Simulation summary

DFT-LDA gives SnInAu in Cm (+3% biaxial strain in the (001) plane, other dimensions held) a mean NN distance of 2.862 angstrom, a min. Au–1NN distance of 2.839 angstrom and a maximum first-shell Au–neighbour separation r$_{max}$ of 2.939 angstrom.
r2SCAN meta-GGA predicts that CuCaGeSe$_3$ in P$\bar{6}$ (remark: without LO-TO splitting) has a highest optical phonon frequency at Γ of 270 1/cm.